Computed values

Formula & System & Functional & Remark & Core-level Al 2p3/2 binding energy (from the vacuum level of the adsorbate-free surface, calibrated to one measured line) [eV] \\
\hline
amorphous Al$_2$O$_3$ surface at a coverage of 7.2 F atoms per nm² & surface Al atom (bonded to F and 3 O, and to N of the adsorbate; 1.5 Å below the adsorbate-free surface's top heavy atom) beside intact adsorbed SiH3(NiPr2), adsorbate coverage of 0.90 per nm² & r2SCAN ΔSCF on r2SCAN+rVV10 geometries & its lab check passed, but had no case like this; one small patch, and a learned potential made the glass; the surface is metastable, as it has a lower form; its calibration, in a metal, may not carry over; a bond of the surface opens & 81.90 \\